## TlZnBe3F9 (P-6c2)
r2SCAN shifted to the HSE06 gap results
n(0): 1.48
high-frequency dielectric constant: 2.18
index of refraction at 589 nm: 1.49
Δn(λ → ∞): 0.003
Δn(589 nm): 0.002
Abbe coefficient: 56

## orthorhombic NH₄VO₂(HPO₄) (Pca2₁)
r2SCAN+rVV10 shifted to the HSE06 gap results
n(0): 1.81
high-frequency dielectric constant: 3.26
index of refraction at 589 nm: 1.85
Δn(λ → ∞): 0.165
Δn(589 nm): 0.199
Abbe coefficient: 22

## C5H6Cl2HgI2N2 (P-1)
r2SCAN+rVV10 shifted to the HSE06 gap results
n(0): 1.90
high-frequency dielectric constant: 3.60
index of refraction at 589 nm: 1.96
Δn(λ → ∞): 0.237
Δn(589 nm): 0.265
Abbe coefficient: 20

## NaYZn2F8 (I422)
r2SCAN shifted to the HSE06 gap results
n(0): 1.48
high-frequency dielectric constant: 2.20
index of refraction at 589 nm: 1.49
Δn(λ → ∞): 0.010
Δn(589 nm): 0.010
Abbe coefficient: 92

## monoclinic ZrSnO₄ (C2/c)
r2SCAN shifted to the HSE06 gap results
n(0): 2.08
high-frequency dielectric constant: 4.31
index of refraction at 589 nm: 2.12
Δn(λ → ∞): 0.082
Δn(589 nm): 0.088
Abbe coefficient: 38

## monoclinic Bi₄Mn₃ScO₁₂ (C2)
r2SCAN+U shifted to the HSE06 gap results
n(0): 2.45
high-frequency dielectric constant: 6.01
index of refraction at 589 nm: 2.69
Δn(λ → ∞): 0.087
Δn(589 nm): 0.140
photon energy at which the direct absorption coefficient reaches 1 μm⁻¹: 2.37 eV

## monoclinic K₃UI₂Cl₆ (C2/m)
r2SCAN+U shifted to the HSE06 gap results
n(0): 1.87
high-frequency dielectric constant: 3.50
index of refraction at 589 nm: 1.85
Δn(λ → ∞): 0.168
Δn(589 nm): 0.403
photon energy at which the direct absorption coefficient reaches 1 μm⁻¹: 1.70 eV

## tetragonal LiPaAsN (P4/nmm)
r2SCAN shifted to the HSE06 gap results
n(0): 3.99
high-frequency dielectric constant: 15.9
index of refraction at 589 nm: 4.34
Δn(λ → ∞): 0.545
Δn(589 nm): 0.009
photon energy at which the direct absorption coefficient reaches 1 μm⁻¹: 0.71 eV

## monoclinic FeGaCl₅ (C2/c)
r2SCAN+U+rVV10 shifted to the HSE06 gap results
n(0): 1.80
high-frequency dielectric constant: 3.24
index of refraction at 589 nm: 1.84
Δn(λ → ∞): 0.052
Δn(589 nm): 0.062
Abbe coefficient: 31

## alpha-HfNBr
r2SCAN+rVV10 shifted to the HSE06 gap results
n(0): 2.24
high-frequency dielectric constant: 5.00
index of refraction at 589 nm: 2.32
Δn(λ → ∞): 0.251
Δn(589 nm): 0.306
Abbe coefficient: 19

## tetragonal In₂GeS (I4̄2d)
r2SCAN+rVV10 shifted to the HSE06 gap results
n(0): 3.34
high-frequency dielectric constant: 11.2
index of refraction at 589 nm: 4.08
Δn(λ → ∞): 0.181
Δn(589 nm): 0.409
photon energy at which the direct absorption coefficient reaches 1 μm⁻¹: 0.79 eV

## trigonal Fr₂TcF₆ (P3̄m1)
r2SCAN shifted to the HSE06 gap results
n(0): 1.59
high-frequency dielectric constant: 2.54
index of refraction at 589 nm: 1.61
Δn(λ → ∞): 0.018
Δn(589 nm): 0.018
Abbe coefficient: 65

## Cs2LiScSb2 (Ibam)
r2SCAN+rVV10 shifted to the HSE06 gap results
n(0): 2.60
high-frequency dielectric constant: 6.78
index of refraction at 589 nm: 3.13
Δn(λ → ∞): 0.232
Δn(589 nm): 0.382
photon energy at which the direct absorption coefficient reaches 1 μm⁻¹: 1.88 eV

## monoclinic LaTiO₂N (P2₁)
r2SCAN shifted to the HSE06 gap results
n(0): 2.58
high-frequency dielectric constant: 6.67
index of refraction at 589 nm: 2.76
Δn(λ → ∞): 0.198
Δn(589 nm): 0.279
photon energy at which the direct absorption coefficient reaches 1 μm⁻¹: 2.99 eV

## monoclinic Na₃Pu₂TiS₆ (C2/m)
r2SCAN shifted to the HSE06 gap results
n(0): 2.57
high-frequency dielectric constant: 6.62
index of refraction at 589 nm: 3.03
Δn(λ → ∞): 0.596
Δn(589 nm): 1.795
photon energy at which the direct absorption coefficient reaches 1 μm⁻¹: 1.68 eV

## Li2LaPrO2Te2 (P4mm)
r2SCAN shifted to the HSE06 gap results
n(0): 2.40
high-frequency dielectric constant: 5.74
index of refraction at 589 nm: 2.54
Δn(λ → ∞): 0.076
Δn(589 nm): 0.095
Abbe coefficient: 13

## rhombohedral Ag₃Sc₃ZrS₈ (R3̄m)
r2SCAN shifted to the HSE06 gap results
n(0): 2.70
high-frequency dielectric constant: 7.28
index of refraction at 589 nm: 2.98
Δn(λ → ∞): 0.121
Δn(589 nm): 0.199
photon energy at which the direct absorption coefficient reaches 1 μm⁻¹: 2.51 eV

## orthorhombic BaAg₂HfS₄ (I222)
r2SCAN+rVV10 shifted to the HSE06 gap results
n(0): 2.48
high-frequency dielectric constant: 6.13
index of refraction at 589 nm: 2.71
Δn(λ → ∞): 0.070
Δn(589 nm): 0.096
photon energy at which the direct absorption coefficient reaches 1 μm⁻¹: 2.26 eV

## Y2O2Se (P63/mmc)
r2SCAN shifted to the HSE06 gap results
n(0): 2.24
high-frequency dielectric constant: 5.00
index of refraction at 589 nm: 2.31
Δn(λ → ∞): 0.043
Δn(589 nm): 0.043
Abbe coefficient: 23

## tetragonal Ag₂HgI₄ (P4̄2m)
r2SCAN+rVV10 shifted to the HSE06 gap results
n(0): 2.27
high-frequency dielectric constant: 5.13
index of refraction at 589 nm: 2.57
Δn(λ → ∞): 0.015
Δn(589 nm): 0.014
photon energy at which the direct absorption coefficient reaches 1 μm⁻¹: 2.05 eV

## CeCuOS (P4/nmm)
r2SCAN shifted to the HSE06 gap results
n(0): 2.41
high-frequency dielectric constant: 5.80
index of refraction at 589 nm: 2.54
Δn(λ → ∞): 0.103
Δn(589 nm): 0.150
photon energy at which the direct absorption coefficient reaches 1 μm⁻¹: 2.54 eV

## orthorhombic CsSr₂BiO₅ (Immm)
r2SCAN shifted to the HSE06 gap results
n(0): 1.95
high-frequency dielectric constant: 3.78
index of refraction at 589 nm: 2.01
Δn(λ → ∞): 0.074
Δn(589 nm): 0.081
Abbe coefficient: 19

## monoclinic Co₂V₂O₇ (P2₁/c)
r2SCAN+U shifted to the HSE06 gap results
n(0): 2.23
high-frequency dielectric constant: 4.98
index of refraction at 589 nm: 2.34
Δn(λ → ∞): 0.101
Δn(589 nm): 0.122
Abbe coefficient: 14

## alpha-NiMoO4 (C2/m)
r2SCAN+U shifted to the HSE06 gap results
n(0): 2.21
high-frequency dielectric constant: 4.90
index of refraction at 589 nm: 2.30
Δn(λ → ∞): 0.014
Δn(589 nm): 0.017
Abbe coefficient: 20